First-principles data

Sc4IrAl3 (space group Pmmm), neutral vacancy on the scandium sublattice (next to 6 Al, 2 Ir and 6 Sc), 32-atom cell
functional: HSE06
density of states within about 0.4 eV of the Fermi energy: 0.321 states/eV per atom

OsSi2 (space group Cmce), (001) surface, 10.3 Å film
functional: r²SCAN
E_vac − E_F: 4.97 eV

YCo3Ga2 (space group P6/mmm), Ti substituting for Y (6-fold site), 1 in 6
functional: PBEsol
density of states within about 0.4 eV of the Fermi energy: 1.058 states/eV per atom
spin polarization P close to the Fermi level: -23.64 %
total spin magnetic moment of the cell: 4.706 Bohr magnetons
maximum local spin moment: 0.879 Bohr magnetons

LaCo2B2 (space group I4/mmm), (100) surface, 7.1 Å film
functional: WC
density of states within about 0.2 eV of the Fermi energy: 0.802 states/eV per atom

BaCa2Au2 (space group I4/mmm), (100) facet, 9.6 Å film
functional: SevenNet-0 (machine-learned potential)
surface formation energy: 0.25 J m⁻²

Li8Te3SeO16 (space group P2)
functional: SOGGA
conduction-band effective mass: 0.73 m_0

LiLa2FeO6 (space group R-3), germanium substitutional on iron, 1 in 4
functional: r²SCAN+rVV10
remark: not the ground state
calculated largest energy gap near the Fermi level: 1.277 eV
calculated highest occupied to lowest unoccupied eigenvalue gap: 0.000 eV

ordered Si0.5Ge0.125Sn0.375 (space group R3), neutral vacancy on the silicon sublattice (next to 1 Ge and 3 Sn), 32-atom cell
functional: r²SCAN
density of states within about 0.4 eV of the Fermi energy: 0.265 states/eV per atom

Ga3P2As (space group Pmn21), neutral native phosphorus interstitial, 24-atom cell, from the pure elements
functional: r²SCAN
E_f: 3.73 eV

VWGeSi3 (space group Amm2), neutral vacancy on the germanium sublattice, 36-atom cell, from the pure elements
functional: vdW-DF2
remark: doubtful: it includes the strain energy of another functional's geometry
E_f: 0.34 eV

HfCoSi (space group Pnma), (001) facet, 3.5 Å film
functional: HISS
E_vac − E_F: 3.60 eV

H2Cd2O3 (space group P-3m1), sheet, 1 layer
functional: evGW0@r²SCAN
calculated lowest direct bandgap: 3.269 eV

Ti2Ru3Sb2 (space group R3m), neutral vacancy on the ruthenium sublattice (site 2 of 3), 28-atom cell
functional: HSE06
calculated largest energy gap near the Fermi level: 0.547 eV
calculated highest occupied to lowest unoccupied eigenvalue gap: 0.000 eV

CdZnSSe (space group Pm), bismuth substitutional on sulfur (site 1 of 4), 25% Bi
functional: HSE06
calculated highest occupied to lowest unoccupied eigenvalue gap: 0.000 eV

Cd4Zn3Se2Te5 (space group R3m), neutral vacancy on the zinc sublattice (site 1 of 3), 42-atom cell
functional: r²SCAN
average outward displacement of the defect's nearest neighbors: -0.111 Å
largest atomic shift in the host crystal: 0.275 Å

Nb3CN2 (space group Immm)
functional: WC
density of states within about 0.4 eV of the Fermi energy: 0.405 states/eV per atom

diamond cubic Sn, substitutional cobalt atom, 1 in 32
functional: PBEsol
maximum local spin moment: 0.975 Bohr magnetons

AuAg5Zn6 (space group Cmmm), (010) facet, 19.7 Å film
functional: PET-OMat-S (machine-learned potential)
surface formation energy: 0.74 J m⁻²

In2Ga3AlAs6 (space group P-4m2), cadmium substitutional on gallium (site 2 of 2), 1 in 6
functional: HSE06
calculated largest energy gap near the Fermi level: 0.782 eV
calculated highest occupied to lowest unoccupied eigenvalue gap: 0.000 eV

VCu3O6 (space group Cmc21), (110) facet, 13.2 Å film
functional: PBEsol
remark: doubtful: two programs disagree under PBEsol
net magnetic moment μ: 0.18 Bohr magnetons per atom

MoPtNi2 (space group Pnma)
functional: PBEsol
density of states within about 0.4 eV of the Fermi energy: 0.793 states/eV per atom

La2Rh5B4 (space group Fmmm), platinum substitutional on rhodium (site 1 of 3), 1 in 15
functional: HSE06
substitution energy: 0.34 eV

Cs3KAg2SbAs (space group Pm)
functional: optB86b-vdW
hole effective mass m_h* harmonically averaged over directions: 1.677 m_0
mixing energy relative to Cs3KAg2Sb2 and Cs3KAg2As2 in the Pm structure: -3.733 meV per atom

Ag3Te (space group I4/mmm)
functional: PBEsol
cell volume per atom: 19.3 Å3/atom

PbGeTeO6 (space group P312), (11-20) facet, 7.7 Å film
functional: LDA
electron affinity (EA): 4.80 eV

Mg4La2PtAg (space group Amm2), (110) facet, 5.8 Å film
functional: SCAN+rVV10
density of states within about 0.2 eV of the Fermi energy: 0.762 states/eV per atom

Ag4Sn2Se5 (space group R-3m), (10-11) facet, 7.2 Å film
functional: HISS
E_vac − E_F: 5.68 eV

Ba2Ir2BGe2 (space group C2/m), (010) facet, 6.4 Å film
functional: PBEsol
calculated electronic band gap: 0.00 eV

Mn2FePtNi6Pd2 (space group P1)
functional: PET-OMat-S (machine-learned potential)
cell volume per atom: 12.6 Å3/atom

Ca2Pt3CuGa4 (space group P-4m2), gold substitutional on copper, 1 in 4
functional: r²SCAN+D3(BJ)-ATM
substitution energy: -0.53 eV

HfMo11Ge4 (space group Immm), close pair
functional: HSE06
remark: doubtful: it includes the strain energy of another functional's geometry
binding energy E_b of the defect pair (negative for attraction): 0.466 eV

CrRh (space group P4/mmm), (110) facet, 11.1 Å film
functional: PBEsol
remark: doubtful
density of states within about 0.2 eV of the Fermi energy: 1.247 states/eV per atom
spin polarization P close to the Fermi level: 12.58 %
maximum local spin moment: 2.592 Bohr magnetons